First-principles data

Q: What does r2SCAN give for V3TiO6 [No. 146]?
A: The calculated density is 4.87 g/cm^3, the ΔE vs. competing phases is -7 meV/atom and the atomisation energy per atom is 6.40 eV atom⁻¹.

Q: What does r2SCAN+U give for VNiLiO4 [No. 91] (remark: the magnetic order is undecided)?
A: The net magnetic moment μ is 0.29 μB per atom.

Q: What does r2SCAN give for a neutral vacant Si site in eulytite (Bi4Si3O12)?
A: The change in total cell magnetization due to one vacancy is 0.00 μB.

Task: estimate the r2SCAN result for Ni12SiAs3 [P4/mmm] (remark: the magnetic order is undecided).
Answer: net magnetic moment μ 0.06 μB per atom

Q: What does RPA, on RPBE's structures give for AlAu5Ag(001) [No. 123]?
A: The adsorption energy of CO in the random phase approximation is -0.31 eV.

Q: What does r2SCAN give for RhZr(131) [No. 63]?
A: The surface formation energy is 1.73 J m⁻².

Q: What does r2SCAN give for FeMnZr(100) [No. 38]?
A: The surface formation energy is 2.22 J m⁻².

Q: What does r2SCANh give for Cd12Zn4SeS15 [R3m]?
A: The average volume per atom is 23.9 Å3/atom.

Q: What does HSE06 give for Ga2TeS2 [I41md]?
A: The calculated minimum vertical gap between the valence and conduction bands is 3.14 eV and the calculated E_gap with SO coupling is 2.87 eV.

Q: What does r2SCAN+rVV10 give for HoFeI [R-3m]?
A: The average volume per atom is 25.9 Å3/atom.

Task: estimate the the study of a defect in HSE06 (with r2SCAN+rVV10's lattice and size correction) result for Mn at the In position in In8SbAs7 [No. 216].
Answer: HSE06 defect acceptor level above the VBM 0.16 eV and distance of the deepest charge transition level from the closer band edge, calculated with HSE06 0.09 eV

Task: estimate the RPA, on RPBE's structures result for β1-ZnNi(101) [No. 123].
Answer: adsorption energy ΔE_ads of H at the random-phase approximation (RPA) level -0.55 eV, adsorption energy of CO in the random phase approximation -1.23 eV and E_ads(H) − E_ads(CO) (RPA) 0.69 eV